Calculated properties

Compound	Space group	Case	Method	Remark	Result
monoclinic InYSe2	C2/c, No. 15	-	SG4	doubtful: it includes the strain energy of another functional's geometry	formation energy -1.06 eV/atom
Al4SiC4	P63mc	at 4.5 GPa	PBEsol+D3(BJ)	-	hole mass (harmonic mean over directions) 1.096 m_e
Zr3Ge4	Cmcm	-	DFT (r2SCAN)	-	longest distance from Ge to its first shell of neighbours 2.996 Å
Ca2N2Cl	C2/c	-	PET-MAD-S 1.6 (machine-learned potential)	-	bulk modulus 50 GPa
monoclinic TiW2TaC4	C2/m, No. 12	-	MACE-MPA-0 (machine-learned potential)	-	volume 10.5 Å³/atom
orthorhombic TaW3	Immm, No. 71	-	DFT (r2SCAN)	-	formation energy -0.09 eV/atom
scheelite-type scandium vanadate	-	-1.6% uniaxial strain parallel to [110]	DFT-PBEsol	-	energy relative to the unstrained cell 0.274 meV/atom; uniaxial stress, positive in tension -0.479 GPa
NaTi2O4	Imm2	-	LAK	-	density of states within about 0.2 eV of the Fermi level 0.168 states/eV per atom
C5H8Cl8Ta2O5	P21/c	-	HSE06+D3(BJ)	-	computed smallest direct gap 4.082 eV
In2PbFeCl6	R-3	-2.4% uniaxial strain along [11-20], other dimensions held	hybrid DFT (HSE06)	-	magnetic moment 0.40 μB/atom
Cs6TeSO8F2	F-43m	+3% biaxial strain in the (111) plane	hybrid DFT (HSE06)	-	computed band gap 4.07 eV
hexagonal WMnGaC	P-6m2, No. 187	-	PET-OMat-S (machine-learned potential)	-	shear modulus (Hill average) 87.83 GPa; Young's modulus (Hill average) 227.3 GPa; elastic constant C11 299.6 GPa; elastic constant C12 130.7 GPa; elastic constant C13 136.1 GPa; elastic constant C33 254.7 GPa
MgZnPt6	Fm-3m	-2.4% biaxial strain in the (111) plane	DFT (r2SCAN)	-	volume 14.5 Å³/atom
tetragonal Y2Cu2O5	P42/m, No. 84	-	PET-OMat-S (machine-learned potential)	-	bulk modulus 142 GPa
elpasolite Cs2NaYBr6	Fm-3m, No. 225	-	DFT (LDA)	doubtful	hole mass (harmonic mean over directions) 1.155 m_e
Sc2CuGa3	P3m1	-	DFT (r2SCAN)	-	volume 17.2 Å³/atom
NbTaCo3Ir	R3m	-	DFT-PBEsol	-	density 13.59 g/cm³; mean distance to the nearest neighbour 2.511 Å; lattice constant a 4.731 Å; lattice constant c 12.15 Å; mean distance from the Nb site to its 16 nearest neighbours 2.852 Å
CSi4	I41/amd	-	DFT (r2SCAN)	-	density of states within about 0.2 eV of the Fermi level 0.083 states/eV per atom; shear modulus (Hill average) 82.79 GPa; Young's modulus (Hill average) 202.5 GPa; elastic constant C11 213.3 GPa; elastic constant C12 68.07 GPa; elastic constant C13 76.46 GPa
Ba5N2SeS	Cm	-	RS-DDH	-	computed smallest direct gap 1.631 eV
orthorhombic Zr3AlO	Cmcm, No. 63	(001)-plane biaxial strain: +1.5%, cell clamped out of plane	DFT-PBEsol	-	computed band gap 0.00 eV
monoclinic CuCdGaS3	Cm, No. 8	P1 site ordering, fraction of unlike pairs = 57%	SevenNet-0 (machine-learned potential)	-	bulk modulus 62 GPa
monoclinic Sc2Bi2Sb2Se9	Cm, No. 8	-	rev-vdW-DF2	doubtful	electron effective mass 0.86 m_e
rhombohedral B13C2	-	-	BLYP	-	formation energy -0.15 eV/atom
rhombohedral KAg2SbCl6	R3, No. 146	-	M06-HF	-	computed smallest direct gap 9.093 eV